## Cd3Au2Sc2 [#12]
DFT-LDA results
density of states N(E) averaged over approximately E_F ± 0.2 eV: 0.493 states/eV per atom

## Mg2Ni3Si [R-3m], -2% uniaxial strain along [0001]
MS2 results
density of states N(E) averaged over approximately E_F ± 0.2 eV: 0.362 states/eV per atom

## InSc2O [#166]
r2SCAN meta-GGA results
density of states N(E) averaged over approximately E_F ± 0.2 eV: 0.301 states/eV per atom
mean Fermi velocity ⟨v_F⟩: 5.037 10⁵ m/s

## AlAuO2 [#122], on the lattice of AgAlO2
r2SCAN meta-GGA results
density of states N(E) averaged over approximately E_F ± 0.2 eV: 0.394 states/eV per atom

## BaPdP [P63/mmc]
AM05 results
density of states N(E) averaged over approximately E_F ± 0.2 eV: 0.629 states/eV per atom

## La2CuN3 [Immm], +1.2% biaxial strain in the (100) plane
HSE06 hybrid DFT results
density of states N(E) averaged over approximately E_F ± 0.2 eV: 0.277 states/eV per atom
spin polarization near the Fermi level: -56.84 %
highest spin moment of any atom: 0.087 μ_B
mean in-plane normal stress in the tension-positive convention: 3.690 GPa

## ScYCTe [#186]
r2SCAN meta-GGA results
density of states N(E) averaged over approximately E_F ± 0.2 eV: 0.157 states/eV per atom
polycrystalline shear modulus in the Voigt-Reuss-Hill approximation: 59.80 GPa
polycrystalline Young's modulus (Hill): 149.0 GPa
C11: 162.0 GPa
C12: 62.65 GPa
C13: 59.40 GPa

## Mn2Ti7 [#12]
DFT (PBEsol) results
density of states N(E) averaged over approximately E_F ± 0.2 eV: 1.061 states/eV per atom

## Cu3Ir4 [I4/mmm]
DFT (PBEsol) results
density of states N(E) averaged over approximately E_F ± 0.2 eV: 0.826 states/eV per atom

## SnAg [#99]
r2SCAN meta-GGA results
remark: doubtful
density of states N(E) averaged over approximately E_F ± 0.2 eV: 0.305 states/eV per atom
energy relative to the CsCl-type phase: -57.88 meV/atom

## Y2CoRu2 [Immm]
PBEsol+SOC results
density of states N(E) averaged over approximately E_F ± 0.2 eV: 0.814 states/eV per atom
highest spin moment of any atom: 1.195 μ_B
max. abs. orbital moment on a single atom: 0.064 μ_B

## Co3AgCu4 [Pmm2], on the lattice of Pt3AgCu4
HSE06 hybrid DFT results
density of states N(E) averaged over approximately E_F ± 0.2 eV: 0.273 states/eV per atom
spin polarization near the Fermi level: -14.34 %
highest spin moment of any atom: 2.088 μ_B

## Ga2CuRh2MnTi2 [#115]
HSE06 hybrid DFT results
density of states N(E) averaged over approximately E_F ± 0.2 eV: 0.242 states/eV per atom
polycrystalline shear modulus in the Voigt-Reuss-Hill approximation: 94.55 GPa
polycrystalline Young's modulus (Hill): 244.1 GPa
C11: 333.3 GPa
C12: 104.0 GPa
C13: 151.5 GPa

## Al2NiCo [#139]
DFT (PBEsol) results
density of states N(E) averaged over approximately E_F ± 0.2 eV: 0.691 states/eV per atom

## PdO2F5 [#1], at 1 GPa
r2SCAN+rVV10 results
density of states N(E) averaged over approximately E_F ± 0.2 eV: 0.678 states/eV per atom

## SnCr3 [#223]
r2SCAN+rVV10 results
density of states N(E) averaged over approximately E_F ± 0.2 eV: 0.922 states/eV per atom